Computed values

compound & space group & case & functional & remark & result & experiment \\
\hline
ZrNi2Al5 & I4/mmm & interstitial H & DFT (r2SCAN) & - & H binding energy (one added atom) -0.56 eV; ΔV on adding one H atom 2.5 Å^3; Δμ_tot of the cell upon incorporation of a single H atom 0.00 μ_B & - \\
MoS2, doped with 10^17.85 cm⁻³ P, grown at 680 °C with anion share 0.75 and 10^0 bar of hydrogen & - & - & VASP (PBEsol with hybrid band edges) & hydrogen from H2 or its compound with the anion, whichever gives it the lower chemical potential; in holes, at the solubility limit & log10 of the doping limit in cm⁻³ 15.70 & - \\
Li3Cu5Ge4O12 & P2/m & - & DFT (r2SCAN) & - & V/N 10.4 Å³ per atom & - \\
Cu2AgCsS2 & C2/m, no. 12 & - & r²SCAN+rVV10 & - & D_calc 4.38 g/cm^3; decomposition energy (negative if stable) 42 meV/atom; cohesive energy (E_coh) 3.62 eV atom⁻¹ & - \\
MgH2F4 & Pnnm & (110) surface & r²SCAN+rVV10 & - & γ_surf 0.16 J/m^2 & - \\
strained Al40Ga8N48:S with ε = −1% & - & - & VASP (PBEsol, Makov-Payne) & - & depth of the thermodynamic transition level ε(+/−) -0.297 eV; photoionization energy 0.651 eV & - \\
Cu3Rb3As2 & R-3m, no. 166 & - & hybrid DFT (HSE06) & - & calculated energy band gap 2.09 eV & - \\
SnMgO3 (11-20) & R3c, no. 161 & against: InP & band alignment (HSE06, as a correction to r²SCAN+rVV10) & - & conduction-band discontinuity ΔEC with respect to InP (HSE06 hybrid functional) -0.70 eV; HSE06 valence band offset (hole barrier) from InP 3.48 eV; HSE06 min(CBO, VBO) vs. InP -0.70 eV & - \\
ScBaKGe2O7 & Cc, no. 9 & - & an optimally tuned hybrid (PBE-based, with a spin-orbit correction) & - & calculated difference between the minimum direct gap and the fundamental gap with the optimally tuned hybrid functional 0.00 eV & - \\
h-W2N3 & - & - & DFT (r2SCAN) & - & formation energy from the elements -0.19 eV atom⁻¹ & - \\
Pd8Ba3 & R3m, no. 160 & H_i & BEEF-vdW & - & H binding energy (one added atom) 0.51 eV; ΔV on adding one H atom 3.5 Å^3; Δμ_tot of the cell upon incorporation of a single H atom 0.00 μ_B & - \\
YOBr & P4/nmm, no. 129 & - & DD-r²SCANH with spin-orbit coupling & - & calculated energy band gap 6.84 eV & - \\
AcOF & F-43m, no. 216 & - & DFT (r2SCAN) & - & net magnetic moment μ 0.00 μB/atom & - \\
ZrNiH & Cmcm & (130) surface, no spin & DFT (r2SCAN) & - & electron work function 3.97 eV & - \\
HfPb2O6 (110) & P4_2/mnm, no. 136 & - & HSE06, with the vacuum from r²SCAN+rVV10 & - & ionisation potential at the HSE06 level 8.79 eV; hybrid-functional (HSE06) electron affinity at the most stable facet 6.37 eV & - \\
sodium-doped Cu2O with a dopant concentration of 10^18 cm⁻³, grown at 1000 °C and anion share 1 & - & - & HSE06 with PBEsol spin-orbit and vibrational shifts & - & acceptor ionization energy 0.145 eV & - \\
ZnO (110) & F-43m, no. 216 & - & the study of adsorption in HSE06+D4 (starting from r²SCAN's structures) & - & ΔE_ads(OH) at the HSE06-D4 level 1.58 eV & - \\
TlTb3C & Pm-3m, no. 221 & - & DFT (r2SCAN) & - & formation energy from the elements -0.61 eV atom⁻¹ & - \\
α-Ta2C & P-3m1 & (0001) surface & DFT (PBE) & - & electron work function 4.82 eV & - \\
tetragonal WSi2 (103) & - & - & DFT (PBE) & - & electron work function 4.52 eV & WSi2 (I4/mmm): work function = 4.7 eV (approximate mid-value of reported values) \\
AuThSi & P-6m2, no. 187 & - & r²SCAN+rVV10 & - & D_calc 11.48 g/cm^3; decomposition energy (negative if stable) -23 meV/atom; cohesive energy (E_coh) 5.84 eV atom⁻¹; DOS at the Fermi level 0.77 per eV per atom & - \\
InAs with 47% GaAs, doped with 10^19.3 cm⁻³ Zn, grown at 500 °C with anion share 0.2 and 10^−1 bar of hydrogen, annealed at 400 °C & - & - & VASP (PBEsol with hybrid band edges) & - & log₁₀ of the free-hole density nh in cm⁻³ 18.93; acceptor ionization energy 0.0190 eV; log10(compensating charge concentration [cm^-3]) 18.72; log10 of the solid solubility limit in atoms/cm³ 18.79; thermodynamic supersaturation 0.0867 eV & - \\
NiSi2–Si junction (type B, Pt layer first, doping density N = 2 × 10²⁰ cm⁻³) & - & - & our DFT code (LDA) & - & electron barrier height 0.349 eV; interface separation work (W_sep) 2.39 J/m^2; depth of the electron chemical potential in the slab's own bands 0.00 eV; log10 of the n-type specific contact resistance -8.82 Ω cm²; log10 of the p-type specific contact resistivity -8.88 Ω cm² & - \\
2% compressively strained NiO/MgO/Pd(100) heterostructure & - & - & VASP (PBE+U) & - & workfunction 4.08 eV; energy of ordering (ΔE_order) 65.3 meV; film stress × thickness -18.3 N/m; interface separation work (W_sep) 0.624 J/m^2 & - \\
AlLiS2 & Pna2_1, no. 33 & - & PET-OMat, on slabs that it relaxed and DFT didn't & - & mean surface energy γ of the equilibrium morphology, with slab geometries optimised by an ML potential alone 0.58 J/m^2; area fraction of the dominant facet family in the Wulff shape (slabs relaxed by MLIP only) 36 %; flatness of the Wulff polyhedron from surface slabs optimised solely by an ML potential 1.14; elongation ratio of the Wulff construction (ML-potential-relaxed slabs, no DFT relaxation) 1.08; ECS sphericity from surface slabs optimised with an ML potential alone 0.92 & - \\
SnS with 10% SnSe, doped with 10^18.55 cm⁻³ Tl, grown at 400 °C with anion share 1 and 10^−1.5 bar of hydrogen, annealed at 400 °C & - & - & our DFT code (r²SCAN) & hydrogen from H2 or its compound with the anion, whichever gives it the lower chemical potential & log₁₀ of the free-hole density nh in cm⁻³ 19.79; log10(compensating charge concentration [cm^-3]) 12.64; log10 of the solid solubility limit in atoms/cm³ 20.21; thermodynamic supersaturation -0.316 eV & - \\
Y2CaCF4 & R-3m, no. 166 & - & hybrid DFT (HSE06) & - & calculated energy band gap 2.24 eV & - \\
GaAs subjected to +0.45% strain with Zn impurities at a density of 1×10¹³ cm⁻³ & - & - & VASP (r²SCAN) & - & binding energy 22.4 meV; rms radial extent 4.22 nm & - \\
FeLaSi & P4/nmm, no. 129 & - & DFT (r2SCAN) & - & D_calc 5.97 g/cm^3; decomposition energy (negative if stable) 62 meV/atom; cohesive energy (E_coh) 4.90 eV atom⁻¹; DOS at the Fermi level 0.74 per eV per atom & - \\
tetragonal Pb2CsBr5 & - & Tl_Pb & the study of a defect (r²SCAN+rVV10, against HSE06's band edges, with one trapped carrier's self-interaction removed) & - & energy of formation of the defect with the Fermi energy at the gap centre, in the growth limit that favours it 0.19 eV & - \\
TaLi4N3 & Ibca, no. 73 & - & DFT (r2SCAN) & - & calculated energy band gap 3.12 eV & - \\
Sc2CBr2 & R-3m, no. 166 & - & r²SCAN+D4 & - & calculated energy band gap 1.01 eV & - \\